| crystal | space group | system | functional | remark | result |
|---|---|---|---|---|---|
| bare TiN(100) | - | N atom (bonded to 2 C and Zr) of intact adsorbed Zr(NMe2)4, coverage 0.86 per nm² | r²SCAN ΔSCF on r²SCAN+rVV10 geometries | its lab check passed, but had no case like this | ΔBE_initial(N 1s) vs. substrate peak -0.04 eV |
| isolated system of one neutral cesium atom and one neutral mercury atom | - | lowest electronic state found, relative to the separate atoms | scalar-relativistic CCSD(T) | not checked against measurements | energy relative to the separated atoms at R = 1 Å 377.6 eV; energy relative to the separated atoms at R = 1.1 Å 242.9 eV; energy relative to the separated atoms at R = 1.2 Å 159.0 eV; energy relative to the separated atoms at R = 1.3 Å 106.1 eV; energy relative to the separated atoms at R = 1.4 Å 72.08 eV; energy relative to the separated atoms at R = 1.5 Å 49.73 eV |
| zinc-blende GaP | - | C dopant on a P site, charge -1, no free-carrier scattering, 1e20 defects/cm³ | HSE06 (partly with r²SCAN force constants) + T-matrix and Boltzmann transport | the same calculation in r2SCAN missed its lab check on dopants that give free carriers; the defect's scattering is probably a little low | lattice thermal conductivity at 300 K with a boundary scattering length of 20 nm 7.28 W/m-K; lattice thermal conductivity at 300 K with a boundary scattering length of 100 nm 18.5 W/m-K; lattice thermal conductivity at 300 K with a boundary scattering length of 1000 nm 46.4 W/m-K |
| gas-phase protolysis Pt(MeCp)(CH3)3 + CH3OH → Pt(CH3O)(MeCp)(CH3)2 + CH4 | - | - | transition-state theory with Eckart tunneling on ωB97M-V//ωB97X-D3(BJ) | this method missed its lab check on rates | log10 of the ratio of reaction rate to collision rate at 100 °C in the high-pressure limit -30.7; log10 of the ratio of reaction rate to collision rate at 200 °C in the high-pressure limit -25.5; log10 of the ratio of reaction rate to collision rate at 300 °C in the high-pressure limit -22.0; log10 of the ratio of reaction rate to collision rate at 400 °C in the high-pressure limit -19.6 |
| amorphous InGaZnO4 (cooled at 3 K/ps) | - | Ga atom (bonded to 5 O; to 4 O without the defect; 3.60 Å from the defect) at an O vacancy (charge 0; the missing O was bonded to 2 Ga and 1 Zn; nearest metals Zn at 1.4 Å, Ga at 1.6 Å, Ga at 2.6 Å, Ga at 3.2 Å and Zn at 3.5 Å) | HSE06 on r²SCAN geometries | such values missed their lab check; a learned potential made the glass | quadrupole interaction constant C_Q of the ⁷¹Ga nucleus 19.3 MHz |
| amorphous SiO₂ with 4.1 OH per 100 Å² of surface | - | reaction [C2H3O2]* + HfCl4 → Cl* + [C2H3O2]HfCl3 at a full inhibitor layer of acetic acid (bound by AcOH + OH* → C2H3O2* + H2O; 3.4 per nm²), less one molecule per cell,, 1.45 nm² cell, gas at 10 Pa | transition-state theory on r²SCAN+rVV10 | not checked against measurements; one patch of a glass that a learned potential made; the slab has a lower form; with estimated vibrations | log10 of the net turnover frequency in s⁻¹ at 150 °C, neglecting competing reactions -4.7; log10 of the net turnover frequency in s⁻¹ at 250 °C, neglecting competing reactions -2.8; log10 of the net turnover frequency in s⁻¹ at 350 °C, neglecting competing reactions -2.4 |
| amorphous 10:1:1 indium-gallium-zinc oxide | - | O atom (neighbours In at 2.16 Å (which has 5 O), In at 2.16 Å (6 O), In at 2.19 Å (5 O), In at 2.29 Å (5 O)), defect-free, quenched sample 3 | HSE06 ΔSCF on r²SCAN geometries | not checked against measurements; a learned potential made the glass | O 1s XPS binding energy shift vs. the mean over O atoms in the defect-free film -0.04 eV |
| the reaction MoO(CH2CHCH2)* → Mo(CH2CHCH2)* + O* on Mo(110) | - | - | optB88-vdW//rev-vdW-DF2 | this method puts whole depositions too far uphill | ΔrE for separately adsorbed species 0.12 eV |
| amorphous SiO2 between W(110) electrodes with 1.8 more O per nm² | - | Si atom (bonded to 4 O at 1.60 to 1.62 Å; 4.6 Å into the amorphous SiO2 from the electrode's outer plane) in a stack | DFT-r2SCAN | one small model of the interface; the stack has a lower, rebuilt form | ground-state net Bader charge on the silicon atom 3.37 e; electron gain on the core-hole atom in bands within about 1 eV of the Fermi level 0.01 |
| dissociation of GaCl₂(NSi₂H₆) into GaCl(NSi₂H₆) and Cl in the gas phase | - | - | PBE0-D3(BJ)//ωB97X-D3(BJ) | not checked against measurements | 0 K bond dissociation energy 4.21 eV |
| the gas-phase abstraction SiBr4 + CH3 → SiBr3 + CH3Br | - | - | CCSD(T)//ωB97X-D3(BJ) | - | enthalpy of reaction at 298 K 80.6 kJ/mol |
| transition state of the gas-phase abstraction Si(CH3)3(N(CH3)2) + CH3 → Si(CH3)3(N(CH2)(CH3)) + CH4 | - | doublet path | ωB97X-D3(BJ) | - | r_C–H (breaking bond) 1.27 Å; Mayer bond order of the scissile carbon–hydrogen bond 0.61; distance between the C and H atoms of the bond being made 1.47 Å; MBO(C···H) for the bond being formed 0.43 |
| amorphous Ti₃₅Al₁₅N₅₀ with one added Al atom | - | relaxed from the largest voids, mean over sites | RPBE on r²SCAN geometries | the same calculation in r2SCAN missed its lab check; a learned potential made the glass; single hops understate the barrier to diffusion | lowest barrier for a single hop 1.07 eV; saddle-point solution energy of the lowest-barrier hop vs. bulk Al 1.70 eV |
| rutile TiO₂ with 2 Ti replaced by Al and 1 oxygen vacancy in a supercell of 16 formula units | - | lowest arrangement found, (110) film strained 50% of the way to the lattice of SnO2, space group Cm, the ideal rutile cell's axes a ≤ b | r²SCAN+rVV10 | not checked against measurements; the rutile cell can't hold a distortion that may lower it; for one orientation of the dopants; the cell is polar, so this may be a frozen ferroelectric's response; undoped rutile TiO2 comes out much too soft; includes local shifts around the defects | P_ion (formal charges) 17.3 μC/cm² |
| Sn in place of one Si atom in the top plane of the Ni/Si-terminated NiSi(111) surface | - | axes b < a < c | RPBE on rescaled rev-vdW-DF2 geometries | the same calculation in rev-vdW-DF2 missed its lab check on pure metals | energy change on replacing one silicon atom with tin (source: solid α-tin, sink: solid silicon) -0.31 eV; segregation energy ΔE_seg referenced to a like site 4.9 Å beneath the surface (negative values favour this site) -1.58 eV |
| wurtzite GaN doped with 16.7% Y on the cation sites | - | (0001) film at +3% biaxial strain, one quasi-random Ga40Y8N48 cell | DFT (LDA) | not checked against measurements | √(C33^D/ρ) 6.90 km/s |
| hydroxyl-terminated wurtzite ZnO(0001) with bridging OH at a surface density of 5.6 nm⁻² | - | surface O atom (bonded to H and 2 Zn; accepting an H bond from O; 0.2 Å above the adsorbate-free surface's top heavy atom) beside the adsorbed product of the step O-H* + InMe3 → O-InMe2* + CH4, coverage 0.92 per nm² | r²SCAN ΔSCF on r²SCAN+rVV10 geometries | its lab check passed, but had no case like this; the slab has an unscreened polarization field; the product may have lower forms | O 1s core-level shift from the substrate line (final-state part only) 1.04 eV |
| Si(100)-(2×1), with one H on each dimer atom, carrying the product of Si-H* + RuCpEt(CO)2 → Si-RuEt(CO)2* + CpH | - | H2 adsorbed, 1.18 nm² cell | transition-state theory on r²SCAN+rVV10 | not checked against measurements; includes a rearrangement of the surface | Arrhenius Ea for molecular desorption at 250 °C 0.73 eV; lg(A/s⁻¹) for desorption of the undissociated molecule, T = 250 °C 15.3; decadic logarithm of the molecular desorption rate constant in s⁻¹ at 150 °C 6.6; decadic logarithm of the molecular desorption rate constant in s⁻¹ at 250 °C 8.3; decadic logarithm of the molecular desorption rate constant in s⁻¹ at 350 °C 9.4; decadic logarithm of the molecular desorption rate constant in s⁻¹ at 450 °C 10.2 |
| Rh self-diffusion along the coincidence interface of Rh(111) with bcc Ta(110) | - | matched at 6:5 surface cells, rotated by 19.5°, Ta strained by -0.4% and -2.4% | DFT-PBEsol | the same calculation in r2SCAN missed its lab check; an idealized interface; metastable, as the host can rebuild around the defect; the defect probably lies lower away from the interface | Rh self-interstitial formation energy 4.02 eV |
| borosilicate glass with four B to 15 Si (modelled as Si30B8O72) | - | reaction B-O + NH3 → B-NH2 + H-O of one molecule with one B-O bond, mean over 3 typical bonds | rev-vdW-DF2 on r²SCAN+rVV10 geometries | barely checked against measurements; the glass is a bond-switching model; probably about 0.2 eV too low, to judge by coupled cluster on molecules; at some sites it includes the molecule's move from another atom, where it may react more easily | transition-state energy above the molecule's lowest state beside the bond 1.66 eV |
| amorphous sp²-bonded BN | - | one Ar atom | r²SCAN+rVV10 | not checked against measurements; the glass is a bond-switching model; in some cells counted from a lower form of the glass, or one of the path's saddles is unconfirmed, so the barrier may be too low | energy barrier for permeation from the gas phase to the highest saddle point on the most favourable path through the glass, median across 5 simulation cells 3.42 eV; median ZPE-corrected permeation barrier over 5 cells, from the free gas to the highest point of the easiest path through the amorphous network 3.45 eV; energy barrier for diffusion along the easiest path through the glass (highest point minus lowest-energy site, median of 5 supercells) 3.69 eV; ZPE-corrected Ea for diffusion (energy maximum on the lowest-barrier route through the amorphous solid, relative to the deepest site, median of 5 cells) 3.71 eV |
| thermal ALD of Ir on Ir(111) from Ir(C2H4)2(acac), then O2 | - | doses: 10 Pa for 2 s then 100 Pa for 10 s, with 5 s purges, acac: acetylacetonate | a mean-field microkinetic model on optB88-vdW//rev-vdW-DF2 (worse than guessing on published processes) | this model missed its lab check; the model has no sink for the precursor's carbon, so any that stays limits growth; self-limited growth, with solid C favoured | net areal density of Ir atoms added per cycle at 200 °C 1.4 atoms/nm² |
| pristine Cu₂O(111) | - | ordered monolayer of the thiol C11H22S (R-SH → RS* + H*, R = undec-10-enyl, H* on a surface anion), 4.84 molecules per nm², 3 per cell | rev-vdW-DF2 | this kind of calculation missed its lab check; a non-stoichiometric surface may be more stable; the molecules pull a cation off the surface, and may etch it | monolayer thickness d between the uppermost atoms of the uncoated substrate and of the molecules, neglecting H 13.4 Å |
| β-Si3N4 | P63/m | vacancy of N next to a vacancy of Si, on the N site with 3 Si neighbours at a mean 1.73 Å, net spin 3 μB at charge +2 and 2 μB at charge +1 | HISS | the same atoms are lower as another defect; the spin is unsure; such values missed their lab check | Franck–Condon energy EFC in final charge state +2, from the ground-state geometry of initial charge state +1 0.94 eV; S (q = +2, from the q = +1 geometry) 12; effective vibrational energy ħΩ of the charge +2 state along the +2/+1 configuration coordinate 71 meV; Franck–Condon energy EFC in final charge state +1, from the ground-state geometry of initial charge state +2 0.92 eV; S (q = +1, from the q = +2 geometry) 11; effective vibrational energy ħΩ of the charge +1 state along the +2/+1 configuration coordinate 76 meV |
| V_O filled by two H in amorphous Ga-Zn-O, Ga:Zn = 1:2 | - | - | HISS | a learned potential made the glass; not checked against measurements | standard deviation over sites of the lowest single-hop migration barrier for H moving between metal atoms, charge state 0 0.45 eV; site-to-site standard deviation of the lowest single-hop barrier from two metal-bound H atoms to one metal-bound H and a hydroxyl group in charge state 0 0.30 eV; standard deviation across sites of the lowest single-step barrier for H₂ formation from two metal-bound H atoms in charge state 0 0.49 eV |
| Si substituting for Mo at the coincidence interface of tetragonal MoSi2(110) with Ru(0001) | - | substituting on the most compressed Mo site, one antisite atom per 1.24 nm², matched at 7:19 surface cells, rotated by 4.2°, Ru strained by 1.6% and 1.3% | DFT-r2SCAN | not checked against measurements; an idealized interface, with no sites tried inside the Ru; a lower structure may exist; a lower, rearranged form isn't counted | E_seg relative to a substitutional site in bulk MoSi₂ (negative if bound) -3.41 eV |
| monoclinic HfO2 | P21/c | In on Hf's site next to a vacancy of O, charge +2, spin 1/2, on the O site with 3 Hf at a mean 2.08 Å, about C1 symmetry, nucleus: In with 6 O at 2.09 to 2.22 Å, part of the defect, 2.2 Å from the atom with the most spin | DFT-HSE06 | the isotropic part lacks core polarization | isotropic hyperfine coupling constant a_iso for ¹¹⁵In -126 MHz; anisotropic ¹¹⁵In hyperfine interaction constant b (A∥ = a + 2b) 2.32 MHz |
| 3R-MoS₂ | R3m | La dopant on a Mo site | DFT-HSE06 | a lower state may be missing; not checked against measurements | max. stable charge state q 0.00 e |
| non-polar orthorhombic (Pbcn) HfO2 with In on 6.25% of the cation sites and Nb on 6.25% of the cation sites | - | stress-free, one quasi-random Hf28In2Nb2O64 cell | DFT-r2SCAN | not checked against measurements | shortest pseudocubic lattice parameter 4.898 Å; intermediate pseudocubic lattice parameter 5.218 Å; largest pseudocubic lattice parameter 5.746 Å |
| the reaction Ru(EtCp)(dmpd)* → Ru(CH3C(CH)CHC(CH2)CH3)(EtCp)* + H* on Ru(0001) precovered with 3.8 NH per nm² | - | 1.59 nm² cell, dmpd: 2,4-dimethylpentadienyl | optB88-vdW//rev-vdW-DF2 | the same calculation in rev-vdW-DF2 missed its lab check on clean surfaces' barriers | energy barrier for the surface reaction from the adsorbed initial state 0.82 eV; difference in gas-referenced transition-state energy between the covered and clean surfaces (covered − clean) 0.82 eV |
| As dangling bond (backed by one As, one Ga and one In) with O in place of the As near the interface of Al2O3 on As-terminated In0.5Ga0.5As(001) | - | 0.9 Å into the In0.5Ga0.5As from interface 1, the upper As-terminated (001) face of In0.5Ga0.5As against Al2O3 | TASK | one site in one model; one charge is only metastable; includes a wider rearrangement of the stack; the same calculation in HSE06 missed its lab check | Et − Ev (0/-2), In₀.₅Ga₀.₅As -0.10 eV; Et − Ev (-1/-2), In₀.₅Ga₀.₅As -0.26 eV |
| gas-phase dissociation AsH2Me → AsH2 + CH3 | - | - | ωB97M-V//ωB97X-D3(BJ) | not checked against measurements | 0 K bond dissociation energy 2.64 eV |